Ge$_5$Ho$_2$Ru$_3$ (space group Ibam) by DFT (r2SCAN) => density 9.53 g/cm³, energy above competing phases -41 meV/atom, states at Fermi level 0.14 per eV per atom
Ba$_2$LuNbO$_6$ (space group Fm$\bar{3}$m) by TASK => calculated band gap 4.06 eV
GeRbS$_3$Tl$_2$ (space group C2/m) by r2SCAN+rVV10 => net magnetic moment 0.00 μB per atom
NaCe(SO$_4$)$_2$·H$_2$O (space group P3$_2$) by r2SCAN+U => calculated band gap 2.01 eV
O$_5$Ti$_2$V (space group C2/c) by hybrid DFT (HSE06) => largest atomic moment 2.07 μB, magnetisation 0.00 T, lead of parallel spins over the best other order -15 meV per magnetic atom
As$_2$BeGe (space group I$\bar{4}$2d) by HSEsol => calculated least direct gap 1.59 eV, density 4.98 g/cm³, energy above competing phases -65 meV/atom
F$_5$GaMg (space group C222$_1$) by r2SCAN+rVV10 => bulk modulus 93 GPa
BPS4 (space group I222) by r2SCAN+rVV10 => net magnetic moment 0.00 μB per atom
GaMg$_2$N$_4$P (space group Pmn2$_1$) by hybrid DFT (HSE06) => calculated band gap 4.09 eV
AuNa$_2$O$_2$Rb (space group Pnnm) by DFT (r2SCAN) => net magnetic moment 0.00 μB per atom
C$_2$H$_9$P$_2$O$_6$N (space group P$\bar{1}$) by r2SCAN+rVV10 => formation energy -1.07 eV per atom
Fe$_{15}$GaGe$_4$ (space group P4/mmm) by DFT (r2SCAN) => formation energy -0.09 eV per atom
C$_2$NTi$_3$ (space group P$\bar{3}$m1) by DFT (r2SCAN) => shear modulus 212 GPa, Young's modulus 506 GPa
CNTh$_2$ (space group R$\bar{3}$m) by DFT (r2SCAN) => density 11.05 g/cm³, energy above competing phases -3 meV/atom, cohesive energy 7.17 eV/atom, states at Fermi level 0.31 per eV per atom
layered LiMoO$_2$ (space group R$\bar{3}$m) by r2SCAN+rVV10 => volume 8.8 Å³ per atom
AsMn$_2$O$_6$P (space group Pnma) by r2SCAN+U => formation energy -2.08 eV per atom